[DFT-r2SCAN] Cu3MnTe2S2 (Cmm2): electrons per atom (filled shells, Te 5p) = 4.5, band centre from the Fermi level (filled shells, Te 5p) = -2.78 eV, electrons per atom (filled shells, S 3p) = 4.8, band centre from the Fermi level (filled shells, S 3p) = -3.90 eV
[r²SCAN+rVV10] Na3Ba3Bi2As (P-62m): electrons per atom (filled shells, Ba 5p) = 6.0, band centre from the valence band top (filled shells, Ba 5p) = -13.60 eV, electrons per atom (filled shells, Bi 6s) = 1.8, band centre from the valence band top (filled shells, Bi 6s) = -9.57 eV, electrons per atom (filled shells, Bi 6p) = 4.9, band centre from the valence band top (filled shells, Bi 6p) = -1.05 eV
[DFT-r2SCAN] Sc3Fe4Ge2Si2 (Immm): electrons per atom (filled shells, Sc 3d) = 1.9, band centre from the Fermi level (filled shells, Sc 3d) = -2.16 eV, electrons per atom (filled shells, Fe 3d) = 6.8, band centre from the Fermi level (filled shells, Fe 3d) = -2.63 eV, electrons per atom (filled shells, Ge 4s) = 1.4, band centre from the Fermi level (filled shells, Ge 4s) = -9.00 eV
[r²SCAN+rVV10] Cs3La2CeSe6 (C2/m): electrons per atom (filled shells, Cs 5p) = 6.0, band centre from the valence band top (filled shells, Cs 5p) = -9.35 eV, electrons per atom (filled shells, La 5d) = 1.7, electrons per atom (filled shells, La 4f) = 0.2, band centre from the valence band top (filled shells, La 4f) = -2.02 eV, electrons per atom (filled shells, Ce 5d) = 1.7
[r²SCAN+rVV10] EuGa2Se4 (Cccm): electrons per atom (filled shells, Eu 5d) = 1.2, electrons per atom (filled shells, Eu 4f) = 7.0, band centre from the valence band top (filled shells, Eu 4f) = -0.07 eV, electrons per atom (filled shells, Ga 4s) = 1.0, band centre from the valence band top (filled shells, Ga 4s) = -8.50 eV, electrons per atom (filled shells, Ga 4p) = 1.7
[r²SCAN+U] VO(H2PO4)2 (P4/ncc): electrons per atom (filled shells, O 2p) = 5.0, band centre from the valence band top (filled shells, O 2p) = -4.41 eV
[DFT-r2SCAN] TiGa3 (Pm-3m): electrons per atom (filled shells, Ti 3d) = 3.1, band centre from the Fermi level (filled shells, Ti 3d) = -2.33 eV, electrons per atom (filled shells, Ga 4s) = 1.0, band centre from the Fermi level (filled shells, Ga 4s) = -7.13 eV, electrons per atom (filled shells, Ga 4p) = 2.1, band centre from the Fermi level (filled shells, Ga 4p) = -4.71 eV
[r²SCAN+U] Ba2Ag2CuZnF14 (C2/c): electrons per atom (filled shells, Zn 3d) = 10, band centre from the valence band top (filled shells, Zn 3d) = -3.50 eV, electrons per atom (filled shells, F 2p) = 5.7, band centre from the valence band top (filled shells, F 2p) = -2.53 eV
[r²SCAN+rVV10] Cs2RbGe2Br7 (C2/m): electrons per atom (filled shells, Ge 4p) = 1.7, electrons per atom (filled shells, Br 4p) = 5.5, band centre from the valence band top (filled shells, Br 4p) = -2.96 eV
[DFT-r2SCAN] Ac2PaPuN6 (P21/c): electrons per atom (filled shells, Ac 6d) = 1.2, band centre from the valence band top (filled shells, Ac 6d) = -2.55 eV, electrons per atom (filled shells, Ac 5f) = 0.4, band centre from the valence band top (filled shells, Ac 5f) = -2.16 eV, electrons per atom (filled shells, Pa 6d) = 1.9, band centre from the valence band top (filled shells, Pa 6d) = -3.10 eV
[r²SCAN+rVV10] Ba2In3Bi2 (C2/m): electrons per atom (filled shells, Ba 5p) = 6.0, band centre from the Fermi level (filled shells, Ba 5p) = -14.23 eV, electrons per atom (filled shells, In 5s) = 1.3, band centre from the Fermi level (filled shells, In 5s) = -5.66 eV, electrons per atom (filled shells, In 5p) = 2.2, electrons per atom (filled shells, Bi 6s) = 1.8
[DFT-r2SCAN] Pt3Te2 (C2/c): electrons per atom (filled shells, Pt 5d) = 9.0, band centre from the Fermi level (filled shells, Pt 5d) = -3.42 eV, electrons per atom (filled shells, Te 5s) = 1.8, band centre from the Fermi level (filled shells, Te 5s) = -12.37 eV, electrons per atom (filled shells, Te 5p) = 4.0, band centre from the Fermi level (filled shells, Te 5p) = -4.74 eV
[r²SCAN+U] Th3PuO8 (R-3m): electrons per atom (filled shells, Th 6d) = 1.3, band centre from the valence band top (filled shells, Th 6d) = -3.29 eV, electrons per atom (filled shells, Th 5f) = 0.6, band centre from the valence band top (filled shells, Th 5f) = -1.98 eV, electrons per atom (filled shells, Pu 6d) = 1.3, band centre from the valence band top (filled shells, Pu 6d) = -3.23 eV
[r²SCAN+U] double perovskite Ba2MnWO6 (Fm-3m): electrons per atom (filled shells, O 2p) = 5.1, band centre from the valence band top (filled shells, O 2p) = -3.08 eV
[DFT-r2SCAN] Sc2V4Si5 (Ibam): electrons per atom (filled shells, Sc 3d) = 2.1, band centre from the Fermi level (filled shells, Sc 3d) = -2.11 eV, electrons per atom (filled shells, V 3d) = 4.1, band centre from the Fermi level (filled shells, V 3d) = -1.73 eV, electrons per atom (filled shells, Si 3p) = 3.0, band centre from the Fermi level (filled shells, Si 3p) = -3.36 eV
[DFT-r2SCAN] Sc3ZrFe8 (R3m): electrons per atom (filled shells, Sc 3d) = 2.0, band centre from the Fermi level (filled shells, Sc 3d) = -1.49 eV, electrons per atom (filled shells, Zr 4d) = 3.2, band centre from the Fermi level (filled shells, Zr 4d) = -1.99 eV, electrons per atom (filled shells, Fe 3d) = 6.8, band centre from the Fermi level (filled shells, Fe 3d) = -2.10 eV
[DFT-r2SCAN] Sc2HfNi4Ge2Si2 (Immm): electrons per atom (filled shells, Ge 4s) = 1.3, band centre from the Fermi level (filled shells, Ge 4s) = -9.20 eV, electrons per atom (filled shells, Ge 4p) = 3.2, band centre from the Fermi level (filled shells, Ge 4p) = -3.22 eV, electrons per atom (filled shells, Si 3p) = 3.2, band centre from the Fermi level (filled shells, Si 3p) = -3.83 eV
[DFT-r2SCAN] YFeRh4Ga2 (P4/mmm): electrons per atom (filled shells, Y 4d) = 2.2, band centre from the Fermi level (filled shells, Y 4d) = -3.24 eV, electrons per atom (filled shells, Fe 3d) = 6.4, band centre from the Fermi level (filled shells, Fe 3d) = -3.98 eV, electrons per atom (filled shells, Rh 4d) = 8.4, band centre from the Fermi level (filled shells, Rh 4d) = -2.78 eV
[DFT-r2SCAN] Ag5(AsO4)F2 (Amm2): electrons per atom (filled shells, Ag 4d) = 9.9, band centre from the valence band top (filled shells, Ag 4d) = -1.97 eV, electrons per atom (filled shells, As 4s) = 0.5, band centre from the valence band top (filled shells, As 4s) = -9.71 eV, electrons per atom (filled shells, As 4p) = 1.2, band centre from the valence band top (filled shells, As 4p) = -6.02 eV
[DFT-r2SCAN] BaMg2F8 (C2/m): electrons per atom (filled shells, Ba 5p) = 6.0, band centre from the valence band top (filled shells, Ba 5p) = -8.93 eV, electrons per atom (filled shells, F 2p) = 5.6, band centre from the valence band top (filled shells, F 2p) = -1.93 eV
[DFT-r2SCAN] GdRuO4 (C2/c): electrons per atom (filled shells, Gd 5d) = 1.1, band centre from the valence band top (filled shells, Gd 5d) = -3.76 eV, electrons per atom (filled shells, Gd 4f) = 7.1, band centre from the valence band top (filled shells, Gd 4f) = -3.07 eV, electrons per atom (filled shells, Ru 4d) = 5.6, band centre from the valence band top (filled shells, Ru 4d) = -4.31 eV
[r²SCAN+rVV10] Ra6TeS5 (C2/m): electrons per atom (filled shells, Te 5s) = 1.9, band centre from the valence band top (filled shells, Te 5s) = -8.95 eV, electrons per atom (filled shells, Te 5p) = 5.5, band centre from the valence band top (filled shells, Te 5p) = -0.49 eV, electrons per atom (filled shells, S 3p) = 5.5, band centre from the valence band top (filled shells, S 3p) = -0.87 eV
[DFT-r2SCAN] RhIr5 (P4/mmm): electrons per atom (filled shells, Rh 4d) = 8.2, band centre from the Fermi level (filled shells, Rh 4d) = -3.29 eV, electrons per atom (filled shells, Ir 5d) = 7.8, band centre from the Fermi level (filled shells, Ir 5d) = -3.97 eV
[DFT-r2SCAN] LaAuZn3 (I4mm): electrons per atom (filled shells, Zn 3d) = 10, band centre from the Fermi level (filled shells, Zn 3d) = -7.37 eV
[DFT-r2SCAN] Hf2MoGa (P4/mmm): electrons per atom (filled shells, Ga 4p) = 2.4, band centre from the Fermi level (filled shells, Ga 4p) = -2.54 eV
[r²SCAN+rVV10] RbLiTlCl3 (P21/m): electrons per atom (filled shells, Rb 4p) = 6.0, band centre from the valence band top (filled shells, Rb 4p) = -9.20 eV, electrons per atom (filled shells, Tl 6s) = 1.9, band centre from the valence band top (filled shells, Tl 6s) = -2.90 eV, electrons per atom (filled shells, Tl 6p) = 0.8, electrons per atom (filled shells, Cl 3p) = 5.7
[DFT-r2SCAN] La2AlSn8 (P4/mmm): electrons per atom (filled shells, La 5d) = 2.3, band centre from the Fermi level (filled shells, La 5d) = -2.82 eV, electrons per atom (filled shells, La 4f) = 0.2, band centre from the Fermi level (filled shells, La 4f) = -1.22 eV, electrons per atom (filled shells, Al 3p) = 2.0, band centre from the Fermi level (filled shells, Al 3p) = -5.08 eV
[r²SCAN+rVV10] C5H5BF3NO (P-1): electrons per atom (filled shells, C 2p) = 2.7, band centre from the valence band top (filled shells, C 2p) = -4.83 eV, electrons per atom (filled shells, H 1s) = 0.7, band centre from the valence band top (filled shells, H 1s) = -6.59 eV, electrons per atom (filled shells, B 2p) = 0.8, band centre from the valence band top (filled shells, B 2p) = -7.00 eV
[DFT-r2SCAN] Ca2Mg3Pt2Sn (Cm): electrons per atom (filled shells, Pt 5d) = 9.4, band centre from the Fermi level (filled shells, Pt 5d) = -3.28 eV, electrons per atom (filled shells, Sn 5s) = 1.7, band centre from the Fermi level (filled shells, Sn 5s) = -7.52 eV, electrons per atom (filled shells, Sn 5p) = 3.6, band centre from the Fermi level (filled shells, Sn 5p) = -2.75 eV
[DFT-r2SCAN] orthorhombic lanthanum scandium oxide: electrons per atom (filled shells, La 5d) = 1.2, band centre from the valence band top (filled shells, La 5d) = -2.07 eV, electrons per atom (filled shells, La 4f) = 0.2, band centre from the valence band top (filled shells, La 4f) = -1.19 eV, electrons per atom (filled shells, Sc 3d) = 1.2, band centre from the valence band top (filled shells, Sc 3d) = -2.09 eV
[DFT-r2SCAN] Hf3Ni4Bi2Sb2 (I-42m): electrons per atom (filled shells, Hf 5d) = 3.1, band centre from the valence band top (filled shells, Hf 5d) = -2.56 eV, electrons per atom (filled shells, Ni 3d) = 8.9, band centre from the valence band top (filled shells, Ni 3d) = -2.13 eV, electrons per atom (filled shells, Bi 6s) = 1.6, band centre from the valence band top (filled shells, Bi 6s) = -11.36 eV
[DFT-r2SCAN] Y3Mg3RhIrCu (P-6): electrons per atom (filled shells, Cu 3d) = 9.8, band centre from the Fermi level (filled shells, Cu 3d) = -3.31 eV